- CrTiCoSi (F-43m), on the lattice of CrMnCoSi: SevenNet-0 (machine-learned potential) lowest optical-branch frequency at the BZ center (negative for an imaginary mode) 147.5 cm^-1
- Ti2ZnN (P63/mmc): DFT-HSE06 lowest optical-branch frequency at the BZ center (negative for an imaginary mode) 86.44 cm^-1
- rhombohedral LaNiCuGa (R3m), uniaxial strain ∥ [1-100]: +3%: MACE-MPA-0 (machine-learned potential) lowest optical-branch frequency at the BZ center (negative for an imaginary mode) 70.61 cm^-1
- Rh3Pt3Au2Zn4 (I4/mmm): SevenNet-0 (machine-learned potential) lowest optical-branch frequency at the BZ center (negative for an imaginary mode) 60.70 cm^-1